[r2SCAN+rVV10//rev-vdW-DF2] elementary reaction Ta(CH3C(CH2)CH3)I4* → TaI4* + CH3C(CH2)CH3* on the Al termination of Al3Ta(110) (remark: this method puts whole depositions too far uphill): surface reaction energy ΔE, each adsorbate in its own cell = -0.96 eV
[r2SCAN+rVV10//rev-vdW-DF2] cyclo[CH(SiI3)CHCHCHCH]* → Cp(ads) + SiI3* on the Ni/Si-terminated (111) surface of NiSi (remark: not checked against measurements): surface reaction energy ΔE, each adsorbate in its own cell = -1.19 eV